DFT-LDA gives TiTaNi2Al2Si2 in #25 (remark: doubtful: the cell and its end members may not have kept one structure) a mixing energy relative to TiTaNi2Al4 and TiTaNi2Si4 in the Pmm2 structure of 23.59 meV/atom.